{"formula": "fluorinated monoclinic HfO2(-111), with 18.3 F per nm²", "case": "surface Hf atom (bonded to 7 O and F; 5.5 Å below the adsorbate-free surface's top heavy atom) beside intact adsorbed NMe3, coverage 0.76 per nm²", "xc": "HSE06 ΔSCF on r2SCAN+rVV10 geometries", "remark": "its lab check passed, but had no case like this; the surface is metastable, as it has a lower form; its calibration, in a metal, may not carry over; a bond of the surface opens; less sure for a transition metal in a compound", "Hf 4f7/2 binding energy (referenced to the vacuum level of the adsorbate-free surface, calibrated to one measured line) [eV]": 24.02}
{"formula": "α-quartz silicon(IV) oxide", "sg": "P3_221", "case": "pair made of Si-site C and Si-site Hf, charge +1, spin 1/2, about C1 symmetry, nucleus: C with 3 O at 1.25 to 1.30 Å, part of the defect, 2.6 Å from the atom with the most spin", "xc": "HSE06", "principal ¹³C hyperfine coupling constant of smallest magnitude [MHz]": -1.20, "¹³C hyperfine tensor eigenvalue with the second-largest absolute value [MHz]": -1.41, "largest-magnitude principal component of the carbon-13 HFC tensor [MHz]": 1.83, "core spin-polarisation contribution to the ¹³C Fermi contact term [MHz]": 0.04}
{"formula": "ZnEt2 adsorbed on 4H-SiC(000-1), with one H on each top C atom", "case": "coverage 1.02 per nm², intact", "xc": "r2SCAN+rVV10", "adsorbate net charge from Bader analysis [e]": -0.01, "vacuum energy level shift on adsorption [eV]": 0.02}
{"formula": "gaseous AlH3(AsH3)", "case": "name: (arsine)trihydridoaluminium", "xc": "G0W0@ωB97X-D3(BJ)//ωB97X-D3(BJ)", "remark": "not checked against measurements", "ionization energy of occupied level 2, counted from the highest, degenerate levels grouped [eV]": 11.2, "ionization energy of occupied level 3, counted from the highest, degenerate levels grouped [eV]": 14.5, "ionization energy of occupied level 4, counted from the highest, degenerate levels grouped [eV]": 14.6, "ionization energy of occupied level 5, counted from the highest, degenerate levels grouped [eV]": 22.1}
{"formula": "a free-standing (0001) film of 6 cation layers cut from wurtzite (P63mc) ZnO", "case": "2×2 cell, with 2 × (OH⁻ added on the positive face and H⁺ added on the negative face) per 36 Å² cell", "xc": "r2SCAN+rVV10", "remark": "the same calculation in HSE06 missed its lab check; sensitive to the arrangement of H; the k-mesh can miss a band edge", "ionization energy from the bulk VBM at the positive polar surface [eV]": 4.32, "ionization energy from the bulk VBM at the negative polar surface [eV]": 4.85}
{"formula": "amorphous InGaZnO4 of low density (5.24 g/cm³)", "case": "O atom (neighbours Zn at 1.90 Å (which has 4 O), In at 2.04 Å (4 O), In at 2.15 Å (5 O); 2.36 Å from the defect) at an O vacancy with one H 4.1 Å away (charge 0; as H on metal; the missing O was bonded to 2 In and 1 Zn; the metals nearest to the vacant site are In at 1.8 Å, In at 1.9 Å, Zn at 2.2 Å, Zn at 2.5 Å and In at 3.5 Å)", "xc": "LAK on r2SCAN geometries", "remark": "a learned potential made the glass; this form is never the stable one in HSE06", "s-like net spin within the atom's PAW radius [electrons]": 0.005, "p contribution to the atom's net spin in its projector augmented-wave (PAW) sphere [electrons]": 0.083}
{"formula": "dissociation of adsorbed CH2 into adsorbed CH and H on Al(CH3)-precovered Al/Ir-terminated IrAl(110) (5.9 Al(CH3)/nm²)", "case": "A = 1.02 nm²", "xc": "rev-vdW-DF2", "remark": "the layer rearranges into a higher form than its reference, and a lower one may exist", "r(C···H) of the scissile bond in the transition structure [Å]": 1.53, "magnitude of the imaginary frequency at the transition state in the rigid-slab approximation [1/cm]": 751, "net QTAIM charge on the adsorbate in the transition state [e]": -0.94, "zero-point energy contribution to the forward activation barrier [eV]": -0.12}
{"formula": "A-type lanthanum sesquioxide", "case": "pair made of O-site N and O-site N, q = +4 e, O site (CN = 4), 1̄ (Ci) site symmetry, approximately C2h", "xc": "HSE06 at r2SCAN's lattice", "N–N bond length at the defect [Å]": 1.103}